Computed values

| compound | case | theory | remark | log10(θ) at adsorption-desorption equilibrium for the intact molecule, 250 °C, reactions ignored |
|---|---|---|---|---|
| amorphous Al2O3 with 7.2 OH per nm² | tricarbonyl(2,3-dimethylbutadiene)ruthenium adsorbed, 1.11 nm² cell, gas at 10 Pa | transition-state theory on HSE06-D3(BJ)//r2SCAN+rVV10 | not checked against measurements; one patch of a glass that a learned potential made; the slab has a lower form | -5.1 |
| W native oxide, modeled as a-WO₃ with 4.1 OH/nm² | tetrakis(dimethylamido)hafnium adsorbed on a full inhibitor layer of bis(dimethylamino)dimethylsilane (bound by SiMe2(NMe2)2 + 2 H* → SiC4H13N* + C2H7N; 2.0 per nm²), less one molecule per cell,, 1.46 nm² cell, gas at 10 Pa | transition-state theory on HSE06-D3(BJ)//r2SCAN+rVV10 | not checked against measurements; one patch of a glass that a learned potential made; with estimated vibrations | -6.8 |
| chlorinated (-111) face of monoclinic-phase HfO₂ with 2.3 singly coordinated and 6.9 bridging Cl ligands per nm² | butanethiol adsorbed, 1.31 nm² cell, gas at 10 Pa | transition-state theory on ωB97M-V//r2SCAN+rVV10 | not checked against measurements; includes the strain of a crowded layer | -7.8 |
| TiN (100), bare | tricarbonyl(trimethylenemethane)ruthenium adsorbed on a full inhibitor layer of 1-hexyne (bound by BuCCH → C6H9* + ½ H2; 5.6 per nm²), 1.78 nm² cell, gas at 10 Pa | transition-state theory on optB88-vdW//r2SCAN+rVV10 | not checked against measurements; its electronic state is in doubt; with estimated vibrations | -9.5 |